Task: estimate the SevenNet-0 (machine-learned potential) result for Pb$_{2}$ZrTiO$_{6}$ (I4mm) (remark: doubtful: the cell and its end members may not have kept one structure).
Answer: energy of mixing from PbTiO3 and PbZrO3 in the P4mm structure 12.15 meV/atom